Calculations on interstitial Co in amorphous SnO$_2$ (midgap Fermi level) with PBEsol on r2SCAN geometries (remark: not checked against measurements; a learned potential made the glass) yield a charge state with the lowest formation energy of 3 e.